At the r2SCAN+rVV10 level, a gain peak (mostly the Si-O stretch of O bonded to Hf and Si; the higher in wavenumber of 2 such) in the infrared difference spectrum (after less before, reacting groups only, field normal to the surface, 20 cm-1 line width) of the step (O)2HfCl2* + H2O → (O)2HfCl(OH)* + HCl (earlier: HfCl4 binds at O-H and loses Cl as HCl, then the grafted group loses Cl as HCl to another O-H) on amorphous SiO2 surface carrying 4.1 × 10¹⁴ OH/cm² (1.5 nm² supercell) (remark: such values missed their lab check in r2SCAN+rVV10; one small patch, and a learned potential made the glass; the product may have lower forms) shows a harmonic wavenumber of 1134 cm-1.